DFT results

| Crystal | Space group | System | Method | Remark | Result | measured |
|---|---|---|---|---|---|---|
| Cs2NaInH6 | P-3m1 | - | G0W0 with the Bethe-Salpeter equation (from r2SCAN) | estimated for the indirect exciton, with the direct one at 3.41 eV | theoretical optical band gap (G0W0-BSE) 3.15 eV | - |
| CsMnFeS3 | C2221 | - | DFT (PBE) | - | ρ 3.49 g/cc; E_hull (compound itself excluded from the hull) -25 meV/atom; cohesive energy 3.97 eV atom⁻¹ | - |
| LiI7O18 | P3 | - | r2SCAN+rVV10 | - | ρ 4.98 g/cc; E_hull (compound itself excluded from the hull) 34 meV/atom; cohesive energy 2.83 eV atom⁻¹ | - |
| CaC2 | Cmc21 | - | DFT (r2SCAN) | - | magnetic moment per atom 0.0 μB/atom | - |
| RbBr7 | R-3m | - | r2SCAN+rVV10 | - | magnetic moment per atom 0.0 μB/atom | - |
| PF3 | P213 | - | r2SCAN+D4 | - | magnetic moment per atom 0.0 μB/atom | - |
| EuHfO3 | Imma | - | r2SCAN+U, with Eu²⁺ and U = 5 eV | - | r2SCAN+U band gap including 4f electrons 2.23 eV | - |
| Rb2Ti3F14 | P-6 | - | r2SCAN+U | - | magnetic moment per atom 0.0 μB/atom | - |
| Fe3Co4Al | R-3m | - | DFT (r2SCAN) | - | ρ 7.81 g/cc; E_hull (compound itself excluded from the hull) -5 meV/atom; cohesive energy 4.87 eV atom⁻¹; density of states at the Fermi energy 0.15 per eV per atom | - |
| half-Heusler LaPdBi | - | - | hybrid DFT (HSE06) | - | theoretical minimum vertical gap between the valence and conduction bands 0.96 eV | - |
| FeTi2O6 | P-421m | - | r2SCAN+U | - | formation energy from the elements -2.6 eV atom⁻¹ | - |
| MgMnO3 | R3c | - | DFT (r2SCAN) | - | magnetic moment per atom 0.6 μB/atom | - |
| LiBaSb | P63/mmc | - | r2SCANh | - | formation energy from the elements -1.2 eV atom⁻¹ | - |
| BiMnSe2Br | R3m | - | hybrid DFT (HSE06) | - | lowering of the HSE06 energy gap when all spins are set parallel 0.12 eV; HSE06 band gap E_g for ferromagnetic ordering 1.77 eV | - |
| tetragonal Mn2Sb | - | double counting: fixed, kelvin: 600 | PBEsol+DMFT at 600 K with a fixed double counting | - | magnetic-ion contribution to the states at the poorer edge of the DMFT gap (0 if there is no gap or a wide band sets it) 0.0 % | - |
| Ca2NiSi2 | C2/m | - | DFT (PBE) | - | formation energy from the elements -0.5 eV atom⁻¹ | - |
| 15R-ZnS | R3m | - | DFT (r2SCAN) | - | ρ 4.13 g/cc; E_hull (compound itself excluded from the hull) -597 meV/atom; cohesive energy 3.19 eV atom⁻¹ | ZnS (phase not stated): cohesive energy = 3.19 eV per atom (four-coordinate structure); ZnS (wurtzite, P63mc): density = 4.09 g/cm³ (natural mineral) |
| NaSc2O2N | P-3m1 | - | DFT (r2SCAN) | - | theoretical minimum vertical gap between the valence and conduction bands 3.27 eV | - |
| KNi2S3 | P-3m1 | - | r2SCAN+rVV10 | - | theoretical E_gap 0.8 eV | - |
| Cs2LaIO6 | Fm-3m | gap: HSE06, wavelength: 589, thickness: 500 | an independent-particle absorption spectrum (r2SCAN+rVV10, shifted to HSE06's gap) | - | theoretical offset of the absorption edge above E_g 0.59 eV; polarization anisotropy of the absorption onset 0.00 eV; absorption coefficient at 589 nm 0.00 per μm; photovoltaic efficiency limit for an absorber thickness of 500 nm 0.0 %; index of refraction at 589 nm 1.97; optical birefringence at 589 nm 0.000 | - |
| BiSb3S6 | Pmc21 | - | hybrid DFT (HSE06) | - | theoretical minimum vertical gap between the valence and conduction bands 1.83 eV | - |
| CsMnBr3 | P63/mmc | - | r2SCAN+U | - | formation energy from the elements -1.6 eV atom⁻¹ | - |
| NbNBr | P21/m | spin polarisation off | r2SCAN+rVV10 | - | formation energy from the elements -1.2 eV atom⁻¹ | - |
| BaGeF4 | P4/nmm | - | DFT (r2SCAN) | - | formation energy from the elements -3.2 eV atom⁻¹ | - |